Computed values

Within PBEsol ΔSCF on r2SCAN+rVV10 geometries, a surface N atom (bonded to H and 3 Ga; level with the adsorbate-free surface's top heavy atom) beside the adsorbed product of the step N2H4 → NHNH2* + H* (N2H4 dissociates at a bond to H) on pristine GaN(10-10) (areal coverage of 1.01 per square nanometer) (remark: its lab check passed, but had no case like this; the product may have lower forms) is found to have a N 1s core ionization energy (relative to the vacuum level of the surface with no adsorbate, calibrated using one experimental peak) of 402.88 eV and a ΔBE(N 1s) vs. the substrate peak of 0.80 eV.
Within DFT-r2SCAN, P on Si's site next to a vacancy of O in HfSiO4 (space group I41/amd) (charge -3, C1 symmetry, atom: the defect's P, with 1 O and 1 Hf as neighbours) is found to have an Einstein frequency along the stiffest axis (all other atoms fixed) of 531 1/cm, an Einstein wavenumber along the intermediate principal axis (all other atoms fixed) of 355 1/cm and a lowest principal Einstein frequency of the atom with the rest of the lattice held fixed of 223 1/cm.
An O atom (bonded to 3 In; 3.42 Å from the defect) at interstitial H (charge -1; as H on metal; nearest metals Ga at 1.6 Å, Zn at 1.8 Å, In at 2.5 Å, Zn at 2.7 Å and Ga at 3.1 Å) in amorphous In-Ga-Zn-O (In:Ga:Zn = 4:1:1) was studied in LAK on r2SCAN geometries (remark: such values missed their lab check; a learned potential made the glass; usually not the lowest form at this charge; includes a lasting rearrangement of the glass), where its C_Q (e²qQ/h) of ¹⁷O equals 4.91 MHz.
N on O's site next to Ta on Hf's site in monoclinic HfO2 (space group P21/c) (on the O site with 3 Hf neighbours at a mean 2.08 Å, net spin 1 μB at charge +3 and 0 μB at charge +2, in a metastable form at charge +2) was studied in HSE06 + one-dimensional multiphonon theory (remark: one charge is never the lowest (negative U); the pair isn't bound at some charges; the host also self-traps holes; the repulsion is overstated; such values missed their lab check badly, and real capture can be far faster), where its direct multiphonon-emission cross section for valence-band hole capture at 300 K, q = +2 equals 2.9e-20 cm², its direct multiphonon-emission cross section for valence-band hole capture at 150 K, q = +2 equals 5.7e-22 cm², its direct multiphonon-emission cross section for valence-band hole capture at 450 K, q = +2 equals 1.9e-19 cm², its direct multiphonon hole capture coefficient at 300 K for the defect in charge state +2 equals 1.9e-13 cm³/s and its thermal activation energy of σ<sub>p</sub> near 300 K, hole capture by the defect in charge state +2 equals 0.13 eV.
Within DFT-r2SCAN, (100) cleavage with Zr replacing Mo atoms at the fracture plane in Mo (space group Im-3m, cubic) (Zr areal density 2.52 nm⁻², i.e. 1 per 4 in-plane primitive cells, uncharged cell, interlayer spacing 1.58 Å at the cut) (remark: r2SCAN probably overstates the clean faces' magnetism) is found to have a normal traction T<sub>n</sub> at rigid opening δ = 0.25 Å of 28.9 GPa, a normal traction T<sub>n</sub> at rigid opening δ = 0.45 Å of 37.9 GPa, a normal traction T<sub>n</sub> at rigid opening δ = 0.65 Å of 39.8 GPa, a normal traction T<sub>n</sub> at rigid opening δ = 0.9 Å of 36.7 GPa, a normal traction T<sub>n</sub> at rigid opening δ = 1.4 Å of 26.5 GPa and a normal traction T<sub>n</sub> at rigid opening δ = 2.2 Å of 12.1 GPa.
Within r2SCAN+rVV10, polar orthorhombic (Pca21) ZrO2 with Ca on 6.25% of the cation sites and Ta on 12.5% of the cation sites (stress-free, one quasi-random Zr26Ta4Ca2O64 cell, uniform polarization reversal with the polar and spacer layers swapping roles) (remark: not checked against measurements; the saddle didn't fully converge; the band's highest image may be no saddle; another path to the same state is lower) is found to have a polarisation switching barrier of 75.8 meV per formula unit.
Within HISS, N_O near the a-Al<sub>2</sub>O<sub>3</sub>/a-InGa<sub>3</sub>Zn<sub>2</sub>O<sub>8</sub> interface (5.2 Å deep in the a-Al<sub>2</sub>O<sub>3</sub> layer measured from interface 1, bonded to 4 Al) (remark: one site in one model; not converged with the cell's size; the same calculation in HSE06 missed its lab check) is found to have a +1/0 CTL referenced to the VBM of amorphous InGa<sub>3</sub>Zn<sub>2</sub>O<sub>8</sub> of 2.31 eV.
The band of the In-O stretch of OH bonded to Ga and In (mixed with the bend of OH bonded to Ga and In; one mode per cell) at the reacting site before the step O-H* + O-AlCl2* → (O)2AlCl* + HCl (earlier: AlCl3 monomer binds at O-H and loses Cl as HCl) on amorphous InGaZnO4 with 6.9 OH per nm² (1.2 nm² cell) was studied in DFT-PBEsol (remark: not checked against measurements; one small patch, and a learned potential made the glass; other bonds also changed, which the equation doesn't show; less sure, as it couples to atoms that were held; rough, from few k-points), where its IR intensity per cell summed over both in-plane directions equals 120 km/mol.
Within rev-vdW-DF2, the reaction Rh(acac)(cod)* + O* → Rh(cyclo[CCH2CH2CHCHCH2CH2CH])(acac)* + OH* on Rh(211) precovered with 7.9 O per nm² (1.78 nm² cell, acac: acetylacetonate, cod: 1,5-cyclooctadiene) (remark: the barrier may be too high, as the path starts above the reactants' lowest state; the layer rearranges into a higher form than its reference, and a lower one may exist) is found to have a C-H separation at the saddle point for the dissociating bond of 1.27 Å, a transition-state H–O distance for the bond being formed of 1.48 Å, a rigid-slab imaginary frequency at the first-order saddle point, given as a positive number of 1166 1/cm, a net QTAIM charge on the adsorbate in the transition state of -0.16 e and a zero-point energy correction to the forward activation energy of -0.21 eV.
Within r2SCAN on HSE06 geometries, Sn on Si's site next to interstitial Li in α-quartz SiO2 (space group P3221) (charge 0, spin 1/2, about C1 symmetry, nucleus: Li with 4 O at 1.83 to 2.00 Å and 1 Si at 2.59 Å, part of the defect, 2.9 Å from the atom with the most spin) is found to have a contact hyperfine coupling to the lithium-7 nucleus of 1.07 MHz, a dipolar HFCC A<sub>dip</sub> of ⁷Li (A∥ = A<sub>iso</sub> + 2A_dip) of 0.90 MHz, a ⁷Li quadrupolar coupling constant C<sub>Q</sub> of -0.15 MHz and a spin density integrated over the atom's Voronoi cell of 0.003 electrons.
Within LAK ΔSCF on r2SCAN geometries, the metal atom (of those within 4 Å) whose 1s level changes most at an O vacancy (charge +2) in amorphous Ga-Zn oxide (Ga:Zn = 1:5) (remark: not checked against measurements; a learned potential made the glass; without the cell's charged background, about 0.2 eV higher per unit of positive charge; some sites include a lasting rearrangement of the glass) is found to have a site-averaged Zn 2p CLS in 3-fold oxygen coordination (18 sites, site BE minus mean Zn BE in the defect-free film) of 0.98 eV and a site-averaged Zn 2p CLS in 4-fold oxygen coordination (5 sites, site BE minus mean Zn BE in the defect-free film) of 0.39 eV.
Within HSE06-D3(BJ)//r2SCAN+rVV10, the reaction Hf* + 4 F* + SiCl4(g) → Hf vacancy + HfF3Cl(g) + SiFCl3(g) at a top Hf atom (originally bonded to 6 F; already out on the surface, 6.3 Å from its lattice site) on F-covered monoclinic HfO<sub>2</sub>(-111), 18.3 F atoms/nm² (on a reconstructed surface, cell area 1.31 nm²) (remark: r2SCAN+rVV10 missed its lab check on which materials etch; the surface has many rebuilt forms, and lower ones may exist; the surface is metastable, as it has a lower form) is found to have a net reaction energy per atom removed of 2.15 eV.
Within DFT-HSE06, a Pd dopant on a Si site in β-Si<sub>3</sub>N<sub>4</sub> (space group P6<sub>3</sub>/m, hexagonal) (charge +1, spin 1/2, about Cs symmetry, nucleus: N with 2 Si at 1.72 to 1.74 Å and 1 Pd at 1.96 Å, 1.96 Å from the atom with the most spin, mean of 2 alike) is found to have a ¹⁴N principal hyperfine coupling constant (smallest in magnitude) of -2.07 MHz, a ¹⁴N HFC principal value A<sub>ii</sub> (second largest in magnitude) of -7.70 MHz, a principal ¹⁴N hyperfine coupling constant of largest magnitude of 28.5 MHz and a core spin-polarisation contribution to the ¹⁴N Fermi contact term of -9.06 MHz.
Within r2SCAN+rVV10, an isolated Mn atom on the clean (10-10) surface of wurtzite-phase ZnO (remark: the adatom is metastable, as it's lower once it enters or rearranges the surface) is found to have an adatom–O bond length (shortest) at the most stable site of 2.03 Å, an adatom z coordinate at its ground-state site, with the clean surface's topmost atom at z = 0 of 1.44 Å, a Bader charge at the lowest-energy site of 0.74 e and an absolute value of the Hirshfeld-projected spin moment on the adatom, most stable site of 4.86 μ_B.
Within r2SCAN-D4/SMD//B3LYP-D4, OH⁻-mediated Nb–O bond scission in the Nb₂O₅ model cluster NbO(OH)₂-ONbO(OH)₂ in water (3 further explicit waters, etchant at 1 mol/L, hydrolysis) (remark: this method missed its lab check; the change with temperature is unreliable; rough, as its top isn't a saddle; the metal has fewer neighbors than in many solids, so may react far more easily than its film; the metal may hold too few waters; ωB97M-V's barriers on metals are below measured ones; forms with a further bridge, which can be much lower, were left out) is found to have a log10 of the reaction rate per bond in 1/s from the Eyring equation at 80 °C with 1 M etchant of 8.7.
Within DFT-HSE06, a substitutional Sb dopant complexed with a substitutional Te dopant in diamond cubic Si (space group Fd-3m, cubic) (spin magnetic moments of 0 and 1 μB in charge states +1 and 0, respectively) (remark: it has rearranged away from the named sites; depends on the cell's size; such barriers missed their lab check, and real ones can be far lower) is found to have a ΔE<sub>b</sub> for e⁻ capture (Marcus), initial charge state +1 of 0.02 eV.
A Ba dopant on an Al site in Al<sub>7</sub>GaN<sub>8</sub> (space group Cm, monoclinic) (ordered compound, not a random alloy, Wyckoff site 2a, 4 × N at d<sub>avg</sub> = 1.90 Å) was studied in DFT-r2SCAN, where its Q<sub>Bader</sub>(Ba), q = -1 equals 1.26 e.
Within DFT-HSE06, a N dopant on an O site complexed with a N dopant on an O site in A-type La<sub>2</sub>O<sub>3</sub> (charge +3, spin 1/2, on the O site with 4 La at a mean 2.39 Å and the O site with 4 La at a mean 2.39 Å, about Ci symmetry, nucleus: La with 6 O at 2.35 to 3.04 Å and 2 N at 2.58 to 2.61 Å, 2.58 Å from the atom with the most spin, mean of 2 alike) (remark: the isotropic part lacks core polarization) is found to have a smallest-magnitude principal value of the HFC tensor A(¹³⁹La) of -25.2 MHz, an intermediate-magnitude principal value of the HFC tensor A(¹³⁹La) of -50.0 MHz and a principal ¹³⁹La hyperfine coupling of largest magnitude of -52.3 MHz.
As in an interstitial position in ZnMgSe<sub>2</sub> (space group P-4m2, tetragonal) (alloy with ordered site occupancies) was studied in DFT-HSE06 (remark: a lower state may be missing; this method missed its lab check), where its lowest stable charge state q equals -1 e.
Within rev-vdW-DF2, atomic P adsorbate/Cu(111) system is found to have a d(P_ads–Cu_surf), shortest of 2.22 Å.
The etch step CF3I(g) → CF3 (on 1 Al and 1 O) + I (on 2 Al) (CF3I breaking its C-I bond) on clean alpha-Al<sub>2</sub>O<sub>3</sub> (1-102) (supercell cross-section 1.22 nm²) was studied in r2SCAN+rVV10 (remark: not checked against measurements), where its initial-state adsorption energy E<sub>ad</sub> (negative for binding) equals -0.76 eV and its product energy relative to the separated reactants equals -2.03 eV.
The reaction AlMe2* → AlMe* + Me* (further dissociation; following AlMe3 → AlMe2* + Me*; the grafted Al is bonded to three Co of the surface) on clean (0001) surface of Co (periodic surface cell, 0.84 nm²) was studied in transition-state theory on r2SCAN+rVV10 (remark: not checked against measurements), where its log10 of the rate constant in s⁻¹ from the start of the path at 100 °C equals 10.6, its log10 of the rate constant in s⁻¹ from the start of the path at 200 °C equals 10.9, its log10 of the rate constant in s⁻¹ from the start of the path at 300 °C equals 11.0 and its log10 of the rate constant in s⁻¹ from the start of the path at 400 °C equals 11.1.
Ta(CH<sub>3</sub>OH)(CH<sub>3</sub>O)(NH<sub>2</sub>)(ads) → Ta(CH<sub>3</sub>O)(NH<sub>2</sub>)(ads) + CH<sub>3</sub>OH(ads) on ε-TaN(10-11) (N termination) was studied in optB88-vdW//rev-vdW-DF2 (remark: the same calculation in rev-vdW-DF2 missed its lab check), where its E<sub>a</sub> from the adsorbed reactant equals 0.61 eV.
Within r2SCAN+rVV10, the band of the antisymmetric N-C stretch of CH3 bonded to N (one mode per cell) at the reacting site after the step SiMe3(NMe2) → SiMe3* + NMe2* on clean GaAs(110) slab (supercell cross-section 1.4 nm²) (remark: not checked against measurements; the product may have lower forms) is found to have a per-cell infrared absorption intensity for light polarized normal to the surface of 0.5 km/mol.